First-principles data

1. Fe₂PtPd [P4/mmm, #123], +2.4% (001) biaxial strain: r²SCAN magnetization M 1.80 Bohr magnetons per atom
2. CuGeF₆ [P-1, #2], -1.5% (001) biaxial strain: LDA magnetization M 0.12 Bohr magnetons per atom
3. Sr₂CrNbO₆ [C2/m, #12], 6 GPa: HSE (remark: not the ground state) magnetization M 0.30 Bohr magnetons per atom
4. CrCoNi2 [P4/mmm], on the lattice of CrCoPt2: WC magnetization M 1.28 Bohr magnetons per atom
5. NiCo2GeSi2 [P4mm], on the lattice of RuCo2GeSi2: LDA magnetization M 0.00 Bohr magnetons per atom
6. Co₂AlSi [P4/mmm, #123]: GGA-PBEsol magnetization M 0.28 Bohr magnetons per atom
7. MoCu₂Ni [P4/mmm, #123], at the lattice parameters of MoRu₂Ni: SOGGA magnetization M 0.66 Bohr magnetons per atom
8. Zr2Co2FeNi [C2/m]: PBEsol+SOC magnetization M 0.46 Bohr magnetons per atom
9. CaFe₂Si₂ [I4/mmm, #139], ε_[100] = +2%, uniaxial: PBEsol+SOC magnetization M 0.56 Bohr magnetons per atom
10. gamma′-Ni₃Al, +3.6% (110) biaxial strain, out-of-plane dimension fixed: GGA-PBEsol magnetization M 0.18 Bohr magnetons per atom; vs experiment: unstrained Ni3Al (L12, Pm-3m): saturation moment per atom 0.0575 μB
11. VPd₂Pt [P4/mmm, #123], -0.8% (100) biaxial strain: GGA-PBEsol magnetization M 0.30 Bohr magnetons per atom
12. MnWO₄ [P-1, #2]: GGA-PBEsol (remark: not the ground state; doubtful: two programs disagree under PBEsol) magnetization M 0.83 Bohr magnetons per atom
13. PdNiAgSn [I-4m2, #119], at the lattice parameters of PdNiCuSn: mBEEF magnetization M 0.00 Bohr magnetons per atom
14. MnFe₇ [Fm-3m, #225]: TPSS magnetization M 2.73 Bohr magnetons per atom
15. HfCo₂Cu [P4/mmm, #123]: GGA-PBEsol magnetization M 0.16 Bohr magnetons per atom
16. ScMnNi₂ [P4/mmm, #123]: HSE magnetization M 1.21 Bohr magnetons per atom